Calculated properties

crystal	symmetry	functional	E_f [eV atom⁻¹]
AgInP₂SSe₅	P1, triclinic	r2SCAN+D3(BJ)	-0.34